Simulation summary

HfCl4 adsorbed on Ru(0001), with a full layer of H in fcc hollows (coverage 0.99 per nm², intact) was studied in r²SCAN+rVV10, where its Bader charge on the adsorbate (net, positive for electron loss) equals -0.02 e and its work function change upon adsorption equals -0.03 eV.

Within r²SCAN+rVV10, PF5 adsorbed on α-cristobalite SiO2(101) with 4.9 single silanols per nm² (coverage 0.61 per nm², intact) (remark: at best metastable, as a reacted form is lower in r2SCAN+rVV10) is found to have a Bader charge on the adsorbate (net, positive for electron loss) of -0.11 e and an adsorbate-induced shift of the vacuum level of 0.47 eV.

the HCO adsorbate on the Mo(110) slab with a pre-existing adlayer of 2.3 Cp rings/nm² (cell cross-section 1.75 nm^2) was studied in rev-vdW-DF2, where its Bader charge on the adsorbate (net) equals -1.21 e, its adsorption-induced work function change equals 0.11 eV and its maximum harmonic vibrational wavenumber of the adsorbate equals 2883 cm-1.

Within r²SCAN+rVV10, SiHCl3 on clean Rh(111) (molecular adsorption, coverage 1.01 nm⁻²) (remark: at best metastable, as a reacted form is lower in r2SCAN+rVV10) is found to have a Bader charge on the adsorbate (net, positive for electron loss) of 0.02 e and a work function change upon adsorption of -1.10 eV.

SiMe3(NEt2) adsorbed on Si(100)-(2×1), with one H on each dimer atom (molecular adsorption, coverage 0.85 nm⁻²) was studied in r²SCAN+rVV10, where its Bader charge on the adsorbate (net, positive for electron loss) equals -0.01 e and its adsorbate-induced shift of the vacuum level equals -0.15 eV.